Simulation summary

Compound & Symmetry & Case & Theory & Remark & Result \\
\hline
NH2 adsorbed on Mo(321) precovered with 12.6 NH per nm² & - & 1.11 nm² cell & r2SCAN+rVV10//rev-vdW-DF2 & the same calculation in rev-vdW-DF2 missed its lab check on clean surfaces & formation energy relative to NH₃(g) and H₂(g) -1.75 eV; coverage-induced change in adsorption energy from the clean surface (positive if weaker) 0.11 eV \\
an isolated pair of neutral Lu atoms & - & lowest electronic state found, relative to the separate atoms & scalar-relativistic Hartree-Fock & not checked against measurements & interaction potential at an internuclear distance of 1.5 Å 31.20 eV; interaction potential at an internuclear distance of 1.6 Å 21.71 eV; interaction potential at an internuclear distance of 1.8 Å 10.71 eV; interaction potential at an internuclear distance of 2 Å 5.306 eV; interaction potential at an internuclear distance of 2.2 Å 2.624 eV; interaction potential at an internuclear distance of 2.4 Å 1.013 eV \\
rutile titanium dioxide & P4₂/mnm & Pt incorporated on the Ti sublattice, total magnetic moment 1 μB for q = +1 and 0 μB for q = 0 & hybrid DFT (HSE06) & depends on the cell's size & ΔQ (+1/0) 2.55 amu^½ Å; largest atom displacement on changing charge state, +1/0 0.17 Å \\
CH₂CHCH₂-precovered Ir(111) (2.9 CH₂CHCH₂ per nm²) with adsorbed HCOO & - & slab cell with a surface area of 1.03 nm² & rev-vdW-DF2 & this method missed its lab check on clean surfaces & ΔE_form with H₂O, CH₄ and H₂ gases as the energy reference 1.09 eV; coverage-induced change in adsorption energy from the clean surface (positive if weaker) -0.02 eV \\